- LaNbF₇ in P1̄, triclinic: r2SCAN+rVV10 ΔE_f -3.83 eV atom⁻¹
- FeScGeSe5 in Cmc21: r2SCAN+rVV10 ΔE_f -0.79 eV atom⁻¹
- SnNbF6 in C2/m: r2SCAN+rVV10 ΔE_f -2.98 eV atom⁻¹
- AlGe in R3̄m, rhombohedral: r2SCAN ΔE_f 0.26 eV atom⁻¹
- Y2Pt2Te5 in R-3m: r2SCAN+rVV10 ΔE_f -0.98 eV atom⁻¹
- MoSi₂O₇ in P2₁, monoclinic: r2SCAN+rVV10 ΔE_f -2.64 eV atom⁻¹
- PtIn₂GeS₅ in P1̄, triclinic: r2SCAN+rVV10 ΔE_f -0.53 eV atom⁻¹
- Ru₃Si in Pmma, orthorhombic: r2SCAN ΔE_f -0.29 eV atom⁻¹
- CmSI in P2₁/c, monoclinic: r2SCAN+rVV10 ΔE_f -1.95 eV atom⁻¹
- SrO2 in I4/m: r2SCAN ΔE_f -2.02 eV atom⁻¹ [measured: SrO2 (I4/mmm): formation enthalpy -633.4 kJ/mol (298 K)]
- Mo2MnB2 in P4/mbm: r2SCAN+rVV10 ΔE_f -0.52 eV atom⁻¹
- Si2Sb3 in P-3m1: r2SCAN+rVV10 ΔE_f 0.13 eV atom⁻¹